First-principles data

Crystal  Space group  Case  Method  Result
uranium oxyselenide(100)  P4/nmm  3.8-Å-thick slab  r2SCAN  magnetic moment 0.67 μ_B/atom
ScAgGa(100)  Immm  6.7-Å-thick slab  vdW-DF2  workfunction 4.10 eV
Be₂ZnSe₃  Cc  S(Se) defect (site 1 of 3), 1/18 substitution  PET-OMat-S (machine-learned potential)  substitution energy -0.38 eV
HfCoIn5  P4/mmm  neutral Hf-on-Co antisite, 28-atom cell, from the pure elements  MACE-MPA-0 (machine-learned potential)  defect formation energy 1.37 eV
La₂Pd₂In(100)  P4/mbm  11.7-Å-thick slab  MACE-MPA-0 (machine-learned potential)  surface energy per unit area 0.96 J/m2
FeCoPd₄Ni₁₀  C2/m  -  EAM (force field)  bulk modulus B 159 GPa
manganese(II) fluorosulfate  P3̄  2D slab, layer count 1  rVV10  magnetic moment 0.45 μ_B/atom
Mn2Sn3O8  C2/m  (100) surface, 10.0 Å film  HSE06  valence band maximum below the vacuum level 5.77 eV